DFT results

* AuAgLa (Immm): r2SCAN meta-GGA number of 5d electrons per gold atom in filled states 9.6, gold 5d band centre (filled states only, Fermi level at zero) -4.70 eV
* TiLiCs2Cl6 (Immm): r²SCAN+U+rVV10 number of 5p electrons per cesium atom in filled states 6.0, centre of gravity of the occupied Cs 5p states with respect to the top of the valence band -7.24 eV, number of 3d electrons per titanium atom in filled states 2.4, centre of gravity of the occupied Ti 3d states with respect to the top of the valence band -2.61 eV, number of 3p electrons per chlorine atom in filled states 5.6, centre of gravity of the occupied Cl 3p states with respect to the top of the valence band -2.92 eV
* Mg2AgZn3 (R-3m): r2SCAN meta-GGA number of 4d electrons per silver atom in filled states 9.8, silver 4d band centre (filled states only, Fermi level at zero) -5.79 eV, number of 3d electrons per zinc atom in filled states 10, zinc 3d band centre (filled states only, Fermi level at zero) -7.90 eV
* ZnCo2Nb2 (P4/mbm): r2SCAN meta-GGA number of 4d electrons per niobium atom in filled states 4.5, niobium 4d band centre (filled states only, Fermi level at zero) -2.65 eV, number of 3d electrons per cobalt atom in filled states 7.8, cobalt 3d band centre (filled states only, Fermi level at zero) -2.28 eV, number of 3d electrons per zinc atom in filled states 9.9, zinc 3d band centre (filled states only, Fermi level at zero) -7.20 eV
* VFeCoZn (F-43m): r2SCAN meta-GGA number of 3d electrons per zinc atom in filled states 9.9, zinc 3d band centre (filled states only, Fermi level at zero) -7.24 eV
* WSb3P6O24 (R3): r²SCAN+U number of 5d electrons per tungsten atom in filled states 3.0, centre of gravity of the occupied W 5d states with respect to the top of the valence band -7.45 eV, number of 5s electrons per antimony atom in filled states 1.3, centre of gravity of the occupied Sb 5s states with respect to the top of the valence band -7.81 eV, number of 5p electrons per antimony atom in filled states 1.2, centre of gravity of the occupied Sb 5p states with respect to the top of the valence band -7.67 eV
* GaFe4V3 (R-3m): r2SCAN meta-GGA number of 4p electrons per gallium atom in filled states 3.0, gallium 4p band centre (filled states only, Fermi level at zero) -3.66 eV
* Al5InSc6 (Immm): r2SCAN meta-GGA number of 3p electrons per aluminum atom in filled states 2.4, aluminum 3p band centre (filled states only, Fermi level at zero) -2.75 eV